First-principles data

compound & system & theory & remark & result \\
\hline
otherwise H-passivated Si(001)-2×1 surface & reaction SiH3Cl(g) → SiH3* + Cl* (dissociative adsorption) at the two atoms of one dimer (bare Si and bare Si), 2.36 nm² cell & transition-state theory on r2SCAN+rVV10 & this method missed its lab check on barriers & log10(k/s⁻¹) from the adsorbed state at 800 °C 11.7; log10(k/s⁻¹) from the adsorbed state at 1000 °C 11.8 \\
amorphous SiO2 with an OH coverage of 4.1 nm⁻² & etch step (*O)2SiF(OH) + HF(g) + NH3(g) → (*O)SiF2(OH) + *OH + NH3(g) (HF breaking the Si-O back bond, with NH3 as the proton's relay), at a site where one Si atom starts bonded to F at 1.59, O at 1.59, O at 1.61, O at 1.63 Å, 1.45 nm² cell & transition-state theory on HSE06-D3(BJ)//r2SCAN+rVV10 & r2SCAN+rVV10 missed its lab check on barriers; one patch of a glass that a learned potential made; one site of one small amorphous model; the products lie above the transition state; the reference surface relaxed to a lower form; the surface is metastable, as it has a lower form & log10(k/s⁻¹) from the adsorbed state at 25 °C 2.9; log10(k/s⁻¹) from the adsorbed state at 250 °C 6.9; log10(k/s⁻¹) from the adsorbed state at 600 °C 9.1 \\
hydrogen-covered silicon (001)-2×1 surface with its in-plane lattice parameter changed by −1.5% & reaction C (second layer) + Si (top layer) → C (top layer) + Si (second layer) (direct exchange between the top two layers; the two bonded atoms swap places directly, with no adatom or vacancy to help), 2.29 nm² cell & transition-state theory on rev-vdW-DF2//r2SCAN+rVV10 & not checked against measurements; a spin crossing wasn't calculated; a structure isn't fully relaxed; its electronic state is in doubt & log10 of k in 1/s for the activated step at a temperature of 400 °C -8.3; log10 of k in 1/s for the activated step at a temperature of 600 °C -3.2; log10 of k in 1/s for the activated step at a temperature of 800 °C -0.1; log10 of k in 1/s for the activated step at a temperature of 1000 °C 2.1 \\
clean InP(001)-2×4 with mixed dimers & reaction AsH2C(CH3)3(g) → AsHC(CH3)3* + H* (dissociative adsorption; AsHC(CH3)3 goes to the In atom and H to the P atom) at the two atoms of one dimer (bare In and bare P), 2.77 nm² cell & transition-state theory on r2SCAN+rVV10 & this method missed its lab check on barriers & log10(k/s⁻¹) from the adsorbed state at 400 °C 5.7; log10(k/s⁻¹) from the adsorbed state at 550 °C 7.0; log10(k/s⁻¹) from the adsorbed state at 700 °C 7.9 \\
clean Si0.75Ge0.25(001)-(2×1) strained to Si (−1.0%) & reaction SiH4(g) → SiH3* + H* (dissociative adsorption) at the two atoms of one dimer (bare Ge and bare Ge), 2.36 nm² cell & transition-state theory on rev-vdW-DF2//r2SCAN+rVV10 & r2SCAN+rVV10 missed its lab check on barriers; one random arrangement of the alloy & log10(k/s⁻¹) from the adsorbed state at 800 °C 9.2 \\
(110) surface of molybdenum carrying 8.0 O per nm² on the terrace & etch step *MoO2 + *O → MoO3(g) (the Mo is an adatom, and takes O from the terrace), 1.12 nm² cell & transition-state theory on RPBE//r2SCAN+rVV10 & not checked against measurements; a higher saddle may lie on the way; the products lie above the transition state; the saddle may be that of another motion & log10 of the rate constant of the barrier-crossing step at 25 °C, with k in s⁻¹ 1.1; log10 of the rate constant of the barrier-crossing step at 250 °C, with k in s⁻¹ 6.1; log10 of the rate constant of the barrier-crossing step at 600 °C, with k in s⁻¹ 8.7 \\
hydroxylated (001) surface of anatase TiO2, bearing 4.7 terminal OH groups per square nanometre & reaction O-Ti(NMe2)3* + H2O → O-Ti(NMe2)2(OH)* + HNMe2 (co-reactant's ligand exchange; following O-H* + Ti(NMe2)4 → O-Ti(NMe2)3* + HNMe2; the grafted Ti is bonded to one O of the surface), 1.28 nm² cell & transition-state theory on rev-vdW-DF2//r2SCAN+rVV10 & r2SCAN+rVV10 missed its lab check on barriers; a barrierless path may exist; a higher saddle may lie on the way; a lower path may exist & log10(k/s⁻¹) from the adsorbed state at 300 °C 6.2; log10(k/s⁻¹) from the adsorbed state at 400 °C 7.1 \\
bare Cu(111) & reaction MoCl5 → MoCl4* + Cl* (dissociative adsorption), 0.88 nm² cell & transition-state theory on r2SCAN+rVV10 & this method missed its lab check on barriers & log10(k/s⁻¹) from the adsorbed state at 100 °C 9.2; log10(k/s⁻¹) from the adsorbed state at 200 °C 9.9; log10(k/s⁻¹) from the adsorbed state at 300 °C 10.4; log10(k/s⁻¹) from the adsorbed state at 400 °C 10.7 \\